## VTaN₂ (space group Imm2)
PET-OMAD-S (machine-learned potential) results
G_H: 224.0 GPa
VRH-averaged elastic modulus E: 542.0 GPa